Calculated properties

Compound; System; Functional; Remark; BE(O 1s) − BE(O 1s, O bonded to O in O₃ gas) [eV]; Initial-state component of the O 1s binding-energy shift with respect to O bonded to one other O in the free O₃ molecule [eV]; Final-state part of ΔBE(O 1s) vs. O bonded to O in O₃(g) [eV]
clean (0001) surface of β-Si₃N₄; O atom (bonded to 2 Si of the surface) of reacted O3 (split into O (on Si) and O2 (on N and Si)), adsorption density 0.67 nm⁻²; r2SCAN ΔSCF on r2SCAN+rVV10 geometries; "not checked against measurements; the surface is metastable, as it has a lower form; other products may be lower"; -4.48; -2.43; -2.05